Calculated properties

According to r2SCAN, the (110) surface plane of Ga₂GeN₄Zn (I4̄, No. 82) has a specific surface energy of 2.24 J/m².
At the r2SCAN level, the (001) surface of Ba2AgF8 (Immm) (remark: perhaps lowered by a distortion) shows a specific surface energy of 0.40 J/m².
According to r2SCAN, the (110) surface plane of In₃O₆Sn (Ibca, No. 73) has a specific surface energy of 0.66 J/m².
At the r2SCAN+rVV10 level, the (100) surface plane of Ga₂Se₂Te₂Zn (C2, No. 5) shows a specific surface energy of 0.56 J/m².
According to r2SCAN+rVV10, the (0001) surface of Rh3InBi2 (P6/mmm) has a specific surface energy of 0.93 J/m².
At the r2SCAN+rVV10 level, the (111̄) surface plane of Na₂NbSe₃ (C2/m, No. 12) shows a specific surface energy of 0.48 J/m².
According to r2SCAN, the (311) surface plane of columbite-type MgNb₂O₆ has a specific surface energy of 1.09 J/m².
At the r2SCAN level, the (100) surface plane of Fe₂NiSi (Fm3̄m, No. 225) shows a specific surface energy of 1.79 J/m².
At the r2SCAN level, the (100) surface plane of B₆MoRe₂ (Cmcm, No. 63) shows a specific surface energy of 3.62 J/m².
According to r2SCAN, the (112) surface plane of Ba₂O₆PbSb (C2/m, No. 12) has a specific surface energy of 0.69 J/m².
At the r2SCAN level, the (101) surface plane of GeSc₅Se₅ (C2/m, No. 12) shows a specific surface energy of 0.62 J/m².
At the r2SCAN level, the (310) surface plane of ordered Ca₂Ge₀.₅Si₀.₅ (Cmmm, No. 65) (remark: perhaps lowered by a distortion) shows a specific surface energy of 0.58 J/m².
At the r2SCAN level, the (112) surface of Sc3CuAl7Ge (Pmmm) shows a specific surface energy of 1.37 J/m².
According to r2SCAN+rVV10, the (111) surface plane of C₅H₈ON₂F₄ (C2/c, No. 15) has a specific surface energy of 0.13 J/m².
According to r2SCAN, the (102) surface plane of AgAuBeSiTe₄ (I4̄, No. 82) has a specific surface energy of 0.33 J/m².
According to r2SCAN, the (111) surface plane of Si₇Zr₄ (P4̄m2, No. 115) has a specific surface energy of 1.71 J/m².
At the r2SCAN+rVV10 level, the (331) surface plane of CdLi₂Si (F4̄3m, No. 216) (remark: may be polar) shows a specific surface energy of 0.87 J/m².
At the r2SCAN level, the (110) surface plane of Al₆ClFK₄O₂₄Si₆Tl₄ (P23, No. 195) (remark: may be polar) shows a specific surface energy of 1.11 J/m².
According to r2SCAN+rVV10, the (001) surface plane of Cu₅Rb₃Se₅ (Imm2, No. 44) has a specific surface energy of 0.38 J/m².
At the r2SCAN level, the (013) surface plane of Cs₂O₄W (Pnma, No. 62) shows a specific surface energy of 0.23 J/m².
At the r2SCAN level, the (31-1) surface of vaterite LuBO3 (C2/c) shows a specific surface energy of 0.98 J/m².
At the r2SCAN+rVV10 level, the (001) surface plane of Cl₅SmTl₂ (Pnma, No. 62) shows a specific surface energy of 0.30 J/m².
According to r2SCAN, the (100) surface plane of B₃CuP₂S₂ (P4̄m2, No. 115) has a specific surface energy of 1.11 J/m².
According to r2SCAN, the (101̄) surface plane of Sc₃Te₅Tl (C2/m, No. 12) has a specific surface energy of 0.35 J/m².
At the r2SCAN level, the (311) surface plane of BaBiKNbO₆ (F4̄3m, No. 216) (remark: perhaps lowered by a distortion) shows a specific surface energy of 0.60 J/m².
According to r2SCAN, the (102) surface plane of CuFSSr (P4/nmm, No. 129) has a specific surface energy of 0.55 J/m².
At the r2SCAN level, the (011̄1) surface plane of Cs₂O₃Se (P3̄m1, No. 164) shows a specific surface energy of 0.21 J/m².
At the r2SCAN level, the (110) surface of NiAl2 (Fm-3m) (no spin) shows a specific surface energy of 1.64 J/m².
According to r2SCAN, the (101) surface plane of KMoN₄RbTi (Pca2₁, No. 29) (remark: may be polar) has a specific surface energy of 1.11 J/m².
According to r2SCAN, the (010) surface plane of FeHg₃S₄ (Pmm2, No. 25) has a specific surface energy of 0.27 J/m².
According to r2SCAN+rVV10, the (001) surface plane of Nb₂Ti (Fmmm, No. 69) has a specific surface energy of 2.33 J/m².
According to r2SCAN+rVV10, the (101̄7) surface plane of BiS₂Tl (R3̄m, No. 166) has a specific surface energy of 0.39 J/m².